[rev-vdW-DF2] Al(CH3)3 adsorbed on Al/Sc-terminated Al3Sc(111) precovered with 2.5 (MeCp) per nm², A = 2.03 nm² (remark: the surface itself rearranges; may include a further rebuilding of the surface): longest aluminum-carbon bond length in the adsorbate = 1.98 Å